Q: What does r2SCAN meta-GGA give for CuO [P4_2/mmc] (+0.75% equibiaxial strain in (001))?
A: The electronic DOS in a window of about ±0.2 eV centered on the Fermi energy is 0.546 states/eV per atom and the mean carrier speed at the Fermi energy is 3.003 10⁵ m/s.

Q: What does DFT (PBEsol) give for a sheet of PbHfNP?
A: The electronic DOS in a window of about ±0.2 eV centered on the Fermi energy is 0.329 states/eV per atom.

Task: estimate the DFT (PBE) result for Au6STeCl2 [C2] (remark: doubtful).
Answer: electronic DOS in a window of about ±0.2 eV centered on the Fermi energy 0.102 states/eV per atom

Task: estimate the rev-vdW-DF2 result for a sheet of SnS2 (on the lattice of WS2).
Answer: electronic DOS in a window of about ±0.2 eV centered on the Fermi energy 0.622 states/eV per atom

Q: What does DFT (PBEsol) give for Co2NiCu [I4/mmm]?
A: The electronic DOS in a window of about ±0.2 eV centered on the Fermi energy is 1.156 states/eV per atom, the mean carrier speed at the Fermi energy is 2.722 10⁵ m/s, the near-EF spin polarization is -72.96 % and the maximum site-projected spin moment is 1.714 μ_B.

Q: What does DFT (PBEsol) give for ordered Sn0.5Si1.5GeC [Cm] (+2% axial strain in the [001] direction)?
A: The electronic DOS in a window of about ±0.2 eV centered on the Fermi energy is 0.122 states/eV per atom, the energy relative to the unstrained structure is 3.363 meV/atom and the uniaxial stress σ (positive in tension) is 3.296 GPa.

Q: What does DFT (PBEsol) give for Co2GaAl [P4/mmm] (+3% uniaxial strain along [110])?
A: The electronic DOS in a window of about ±0.2 eV centered on the Fermi energy is 0.542 states/eV per atom, the mean carrier speed at the Fermi energy is 2.513 10⁵ m/s, the energy relative to the unstrained structure is 8.562 meV/atom and the uniaxial stress σ (positive in tension) is 8.142 GPa.

Task: estimate the DFT (PBE) result for TaNbCN [Pmm2] (+1% axial strain in the [010] direction).
Answer: electronic DOS in a window of about ±0.2 eV centered on the Fermi energy 0.554 states/eV per atom, mean carrier speed at the Fermi energy 3.571 10⁵ m/s, energy relative to the unstrained structure 1.532 meV/atom and uniaxial stress σ (positive in tension) 4.477 GPa

Q: What does DFT (PBE) give for TaSi3C2Ge2 [Pm]?
A: The electronic DOS in a window of about ±0.2 eV centered on the Fermi energy is 0.178 states/eV per atom.

Q: What does DFT (PBEsol) give for Fe4CoNi3 [P4mm] (+2.4% equibiaxial strain in (100))?
A: The electronic DOS in a window of about ±0.2 eV centered on the Fermi energy is 1.012 states/eV per atom, the near-EF spin polarization is -50.09 %, the maximum site-projected spin moment is 2.539 μ_B, the energy relative to the unstrained structure is 15.06 meV/atom and the average in-plane stress (σxx + σyy)/2 (tensile > 0) is 9.430 GPa.

Task: estimate the DFT (PBEsol) result for half-Heusler MgCuSb [F-43m].
Answer: electronic DOS in a window of about ±0.2 eV centered on the Fermi energy 0.153 states/eV per atom and mean carrier speed at the Fermi energy 6.591 10⁵ m/s

Q: What does DFT (PBE) give for CuIn2Bi2 [I4mm]?
A: The electronic DOS in a window of about ±0.2 eV centered on the Fermi energy is 0.506 states/eV per atom.

Task: estimate the DFT (PBE) result for CrRe [Pm-3m] (at 16 GPa).
Answer: electronic DOS in a window of about ±0.2 eV centered on the Fermi energy 1.125 states/eV per atom and mean carrier speed at the Fermi energy 4.713 10⁵ m/s

Q: What does DFT (PBEsol) give for ordered W0.5Mo0.5N [P6_3/mmc]?
A: The electronic DOS in a window of about ±0.2 eV centered on the Fermi energy is 0.357 states/eV per atom, the GH is 227.6 GPa, the aggregate Young's modulus Y (VRH) is 573.4 GPa, the single-crystal elastic constant C11 is 668.6 GPa, the single-crystal elastic constant C12 is 246.2 GPa and the single-crystal elastic constant C13 is 236.2 GPa.

Task: estimate the DFT (PBEsol) result for hcp Pd.
Answer: electronic DOS in a window of about ±0.2 eV centered on the Fermi energy 2.347 states/eV per atom and mean carrier speed at the Fermi energy 2.500 10⁵ m/s

Task: estimate the DFT (PBEsol) result for Li3Al2Bi2 [C2/m] (+2% biaxial strain in the (010) plane, other dimensions held).
Answer: electronic DOS in a window of about ±0.2 eV centered on the Fermi energy 0.237 states/eV per atom, energy relative to the unstrained structure 4.808 meV/atom and average in-plane stress (σxx + σyy)/2 (tensile > 0) 1.671 GPa